clean (110) facet of W, HfCl4 adsorbed on a full inhibitor layer of methanesulfonic acid (bound by MeSO3H → CH3SO3* + ½ H2; 6.1 per nm²), less one molecule per cell,, surface cell area 1.48 nm²
functional: rev-vdW-DF2//r2SCAN+rVV10
remark: not checked against measurements
energy of molecular adsorption, with negative values meaning bound: -1.08 eV